First-principles data

HSE06 gives interstitial molybdenum in ordered In0.25Al0.75P in No. 215 (chemically ordered alloy) a nearest-neighbor Mo-P distance (charge state +3) of 2.64 Å, a nearest-neighbor Mo-Al distance (charge state +2) of 2.56 Å, a nearest-neighbor Mo-Al distance (charge state +1) of 2.54 Å and a nearest-neighbor Mo-Al distance (charge state 0) of 2.52 Å.
rev-vdW-DF2 predicts that OOH on the (0001) surface of ruthenium precovered with 5.9 CH3 species per nm² (supercell area of 1.02 nm²) (remark: this method missed its lab check on clean surfaces; an adsorbed state may be short-lived) has an E_form using H2O gas and H2 gas as references of 3.06 eV.
HSE06 ΔSCF on r2SCAN geometries gives zirconium-site silver in monoclinic zirconia in No. 14 (charge +1, atom: O with 3 Zr at 2.07 to 2.14 Å, 2.8 Å from the defect) (remark: such values missed their lab check; metastable, as the same atoms form a lower defect; the ground state's spin is unsure) an O 1s core-level shift relative to the same site in the perfect crystal of -0.49 eV and an O 1s binding energy minus its site-averaged value in the defect-free lattice of -0.24 eV.
rev-vdW-DF2 predicts that an ordered monolayer of the amine C6H7N (R-NH2 → RNH2*, R = phenyl) on clean Cu(100) single-crystal surface (Γ = 3.94 molecules nm⁻², 2/cell) (remark: not checked against measurements; not every molecule is bonded to the surface) has a ΔE_rxn per molecule (vs uncoated surface + gas, negative if favourable) of -0.91 eV and a monolayer formation energy per unit area from the uncoated surface and the gas (negative if favourable) of -3.6 eV/nm².